DFT results

[r2SCAN] Ta5Nb3N12 in Pm: calculated density = 11.20 g/cm3, average distance from each atom to its closest neighbor = 2.124 Å, unit cell dimension a = 8.156 Å, length of lattice vector b = 2.987 Å, length of lattice vector c = 8.225 Å, ∠(a, c) of the conventional cell = 91.73 deg
[HSE06] HfZr2TiSi4O16 in P-4m2: calculated density = 5.104 g/cm3, average distance from each atom to its closest neighbor = 1.699 Å, unit cell dimension a = 6.528 Å, length of lattice vector c = 5.932 Å, average distance between Ti and its 8 nearest neighbours = 2.131 Å, average distance between Hf and its 8 nearest neighbours = 2.168 Å
[r2SCAN] Sr4Pt2Pd in R-3m: calculated density = 7.092 g/cm3, average distance from each atom to its closest neighbor = 3.174 Å, unit cell dimension a = 5.194 Å, length of lattice vector c = 25.47 Å, average distance between Sr and its 5 nearest neighbours = 3.178 Å
[r2SCAN] Cl5FMoNa2 in Cm: calculated density = 2.747 g/cm3, average distance from each atom to its closest neighbor = 2.267 Å, unit cell dimension a = 6.087 Å, length of lattice vector b = 11.87 Å, length of lattice vector c = 5.685 Å, ∠(a, c) of the conventional cell = 95.45 deg
[r2SCAN] AuBa4CuIr2 in Pm: calculated density = 6.669 g/cm3, average distance from each atom to its closest neighbor = 2.886 Å, average distance between Cu and its 3 nearest neighbours = 2.509 Å, average distance between Au and its 3 nearest neighbours = 2.695 Å
[r2SCAN] ZrTi2Si2 in P4/mbm: calculated density = 4.954 g/cm3, average distance from each atom to its closest neighbor = 2.566 Å, unit cell dimension a = 6.934 Å, length of lattice vector c = 3.391 Å, average distance between Ti and its 4 nearest neighbours = 2.654 Å, average distance between Zr and its 4 nearest neighbours = 2.751 Å
[r2SCAN] Mg5Ni4Sr2Zn in Cmmm: calculated density = 4.170 g/cm3, average distance from each atom to its closest neighbor = 2.677 Å, unit cell dimension a = 5.898 Å, length of lattice vector b = 10.06 Å, length of lattice vector c = 8.011 Å, average distance between Zn and its 8 nearest neighbours = 2.678 Å
[r2SCAN] Sc8BiSbTe6 in Fmm2: calculated density = 5.796 g/cm3, average distance from each atom to its closest neighbor = 2.942 Å, unit cell dimension a = 8.416 Å, length of lattice vector b = 13.61 Å, length of lattice vector c = 14.57 Å, average distance between Sb and its 6 nearest neighbours = 2.914 Å
[r2SCAN] AlMo3PtTiW2 in Pm: calculated density = 12.43 g/cm3, average distance from each atom to its closest neighbor = 2.541 Å, unit cell dimension a = 4.972 Å, length of lattice vector b = 4.984 Å, length of lattice vector c = 4.989 Å, ∠(a, c) of the conventional cell = 90.10 deg
[r2SCAN] Fe4GaInY4 in C2/m: calculated density = 6.338 g/cm3, average distance from each atom to its closest neighbor = 2.540 Å, unit cell dimension a = 7.360 Å, length of lattice vector b = 8.299 Å, length of lattice vector c = 6.795 Å, ∠(a, c) of the conventional cell = 105.4 deg
[r2SCAN] Sc4Li2AlGa3 in Amm2: calculated density = 3.665 g/cm3, average distance from each atom to its closest neighbor = 2.712 Å, unit cell dimension a = 4.132 Å, length of lattice vector b = 9.689 Å, length of lattice vector c = 9.728 Å, average distance between Ga and its 9 nearest neighbours = 2.807 Å
[PBEsol] Ag4Hg2SSe3Sn2Te4 in Cm: calculated density = 6.489 g/cm3, average distance from each atom to its closest neighbor = 2.610 Å, unit cell dimension a = 12.32 Å, length of lattice vector b = 8.886 Å, length of lattice vector c = 8.648 Å, ∠(a, c) of the conventional cell = 90.08 deg